Computed values

Rh₃Hf in Pm3̄m ((001) in-plane biaxial strain of -3.6%, no out-of-plane cell relaxation) was studied in DFT (PBEsol), where its bulk resistivity at room temperature equals 8.1 uOhm cm.